First-principles data

Task: estimate the PET-OMat-S (machine-learned potential) result for tetragonal S3 Se2 Te1 Zn6 in P-4m2.
Answer: bulk modulus 59 GPa